Crystal, Case, Functional, Remark, ⁷¹Ga quadrupolar coupling constant C_Q [MHz], η (EFG)
amorphous In-Ga-O with In:Ga = 1:5, "Ga atom (bonded to 5 O; to 6 O without the defect; 1.96 Å from the defect) at an O vacancy (charge 0; the missing O was bonded to 3 Ga; nearest metals Ga at 1.5 Å, Ga at 2.0 Å, Ga at 2.1 Å, In at 3.5 Å and Ga at 3.7 Å)", r2SCAN, such values missed their lab check; a learned potential made the glass, 11.8, 0.32